Simulation summary

r²SCAN run on Ca-Pd-In compound Ca2PdIn (space group P4/mmm, #123) finished: calculated electronic band gap = 0.0 eV
HISS run on SrTa2O6 (strontium metatantalate) (space group P-31m, #162) finished: calculated electronic band gap = 6.9 eV; vs observed: SrTa2O6 (phase not stated): band gap 4.4 eV (powder)
HSEsol run on MgHg2Zn2Te5 (space group I-4m2), (100) surface, 6.7 Å film finished: ionization energy = 5.5 eV
GGA-PBEsol run on Rb2TeBr4I2 (space group I4/m), (101) surface, 19.1 Å film finished: E_surf = 0.1 J m-2
PET-OMAD-S (machine-learned potential) run on La-Au-Zn compound LaAu9Zn3 (space group P-1, #2), neutral La_Au (12-fold site), 26-atom simulation cell, with respect to the elemental phases finished: defect formation enthalpy ΔHf = -0.5 eV
r²SCAN run on U-Rh-Ga compound URhGa5 (space group P4/mmm, #123), Ta_U, sublattice concentration 1/4 finished: density of states within about 0.4 eV of the Fermi energy = 0.443 states/eV per atom, spin polarisation of the electronic states near the Fermi level = 15.12 %, cell spin magnetic moment = 6.745 Bohr magnetons, maximum site-projected spin moment = 2.154 Bohr magnetons
DFT-LDA run on Ti-Au compound TiAu2 (space group I4/mmm, #139), Cd_Au, sublattice concentration 1/18 (remark: doubtful: it includes the strain energy of another functional's geometry) finished: energy of substitution = 1.0 eV
WC run on Cr-Ni-Cu compound CrNi5Cu2 (space group I4/mmm, #139) finished: density of states within about 0.4 eV of the Fermi energy = 1.217 states/eV per atom, spin polarisation of the electronic states near the Fermi level = 20.58 %, maximum site-projected spin moment = 1.387 Bohr magnetons
LAK run on LuOBr (lutetium oxide bromide), Te_Br in a sheet, 25% Te substitution (remark: doubtful) finished: calculated largest Eg near the Fermi energy = 1.186 eV
r²SCAN run on Hf2Zr2CN (space group Cmmm), (100) surface, 15.1 Å film finished: E_surf = 2.2 J m-2
r2SCAN+SOC run on Cu3Ge (space group Pm-3m), (111) surface, 14.8 Å film finished: calculated electronic band gap = 0.0 eV
DFT-LDA run on VFe4AlSi2 (vanadium iron aluminum silicide) (space group R-3m, #166), Ta_V, sublattice concentration 1/4 (remark: doubtful: it includes the strain energy of another functional's geometry) finished: energy of substitution = 0.6 eV
GGA-PBEsol run on Y-Rh-Bi compound YRh2Bi2 (space group Pmmn, #59) finished: E_f = -0.5 eV atom⁻¹
BEEF-vdW run on alpha-titanium (space group P6_3/mmc, #194), Cd_Ti, sublattice concentration 1/36 finished: density of states within about 0.4 eV of the Fermi energy = 1.325 states/eV per atom
DFT-LDA run on Sc6AlN7 (scandium aluminum nitride) (space group I4/mmm, #139), C_N (site 2 of 4), 14.3% C substitution finished: calculated gap between the highest occupied and lowest unoccupied levels = 0.000 eV
OFR2 run on Y2OBr2 (space group C2/m, #12), atomically thin sheet, 2 monolayers finished: electron affinity (EA) = 4.1 eV